Simulation summary

TaMo5 in Cmmm | DFT-r2SCAN | lightness in the CIE L*a*b* color space: 81 | a*: 0.00 | colour coordinate b*: -1 | CIELAB chroma C*: 1
BaLaIn$_{6}$ in Pmm2, No. 25 | DFT-r2SCAN | lightness in the CIE L*a*b* color space: 83 | a*: -1 | colour coordinate b*: 1 | CIELAB chroma C*: 2
ZrTaFe$_{2}$ in P4/mmm, No. 123 | DFT-r2SCAN | lightness in the CIE L*a*b* color space: 78 | a*: 2 | colour coordinate b*: 1 | CIELAB chroma C*: 2
Rh$_{2}$Zn$_{3}$ in P4/m, No. 83 | DFT-r2SCAN | lightness in the CIE L*a*b* color space: 79 | a*: 1 | colour coordinate b*: 5 | CIELAB chroma C*: 5